RPBE predicts that Ti4TaIr3(110) in Im-3m (slab: large) has an adsorption energy of H by RPBE of -0.978 eV.
RPBE predicts that the (10-10) surface of CaCu2Zn3 in P6/mmm (remark: relaxed again to a volume 10% larger than its try's) has an adsorption energy of H by RPBE of -0.32 eV, an adsorption energy of OH by RPBE of -1.58 eV and an adsorption energy of H less that of OH by RPBE of 1.25 eV.
RPBE predicts that Ta5Nb5Mo2 in C2/m has an adsorption energy of H by RPBE of -0.869 eV.
RPBE predicts that the (001) surface of Ti2Mo in I4/mmm has an adsorption energy of H by RPBE of -0.66 eV, an adsorption energy of S by RPBE of -3.46 eV and an adsorption energy of H less that of S by RPBE of 2.80 eV.
RPBE predicts that the (010) surface of Cu2CdGeSe3S in Cm (remark: relaxed again to a volume 9% larger than its try's) has an adsorption energy of H by RPBE of 0.57 eV.
RPBE gives B20 PdGa(100) an adsorption energy of H by RPBE of 0.32 eV.
RPBE gives FeB-type zirconium monogermanide(210) an adsorption energy of H by RPBE of -0.08 eV.
RPBE predicts that CrPd6Te2(001) in I4mm has an adsorption energy of H by RPBE of 0.46 eV.
RPBE gives D019 MoIr3(0001) an adsorption energy of H by RPBE of -0.41 eV, an adsorption energy of OH by RPBE of -0.15 eV and an adsorption energy of H less that of OH by RPBE of -0.26 eV.
RPBE predicts that bcc wolfram(110) has an adsorption energy of H by RPBE of -0.61 eV, an adsorption energy of OH by RPBE of -0.794 eV and an adsorption energy of H less that of OH by RPBE of 0.19 eV.
RPBE predicts that CaMg3Cu(101) in Pnma (slab: large) has an adsorption energy of H by RPBE of -0.32 eV, an adsorption energy of S by RPBE of -2.64 eV and an adsorption energy of H less that of S by RPBE of 2.32 eV.
RPBE gives the (011) surface of Pr3Cu4Sn4 in Immm an adsorption energy of H by RPBE of -0.049 eV.